At the LDA level, Hf1 Mn4 W1 (space group P-3m1) shows a density of states within about 0.4 eV of the Fermi level of 1.358 states/eV per atom.